Q: What does r²SCAN give for tetragonal YFe2B2C (I4/mmm)?
A: The electrons per atom (filled shells, C 2p) is 3.3 and the band centre from the Fermi level (filled shells, C 2p) is -4.89 eV.

Task: estimate the r²SCAN result for tetragonal LaPd5InP2 (P4/mmm).
Answer: nearest neighbours (P–P) 2.33 Å, nearest neighbours (Pd–P) 2.43 Å, nearest neighbours (Pd–In) 2.85 Å, nearest neighbours (Pd–Pd) 2.85 Å and nearest neighbours (La–Pd) 3.18 Å

Task: estimate the r2SCAN+rVV10 result for monoclinic NH4SbCl6 (C2/c).
Answer: electrons per atom (filled shells, N 2p) 4.2, band centre from the valence band top (filled shells, N 2p) -7.42 eV, electrons per atom (filled shells, H 1s) 0.4, band centre from the valence band top (filled shells, H 1s) -7.42 eV, electrons per atom (filled shells, Sb 5s) 1.3 and band centre from the valence band top (filled shells, Sb 5s) -10.13 eV

Task: estimate the r²SCAN result for rhombohedral Cu3FeS8 (R-3).
Answer: nearest neighbours (S–S) 2.01 Å, nearest neighbours (Fe–S) 2.30 Å and nearest neighbours (Cu–S) 2.40 Å

Q: What does r2SCAN+rVV10 give for triclinic K4CuP2S8 (P-1)?
A: The magnetic moment is 0.00 μB/atom.

Task: estimate the HSE06 result for monoclinic Y2NiCoO6 (P21/c).
Answer: calculated band gap 1.76 eV

Task: estimate the r2SCAN+U shifted to the HSE06 gap result for Ba2MnTaO6 (C2/c).
Answer: calculated onset above band gap 0.10 eV, onset of direct absorption at 10 per μm 3.10 eV, direct absorption at 589 nm 0.00 per μm and efficiency of an ideal solar cell 0.5 μm thick by direct absorption 7.6 %

Task: estimate the HSE06 result for hexagonal BaZnOSe (P63mc).
Answer: calculated least direct gap 3.07 eV, calculated band gap with spin-orbit coupling 2.95 eV and calculated least direct gap with spin-orbit coupling 2.95 eV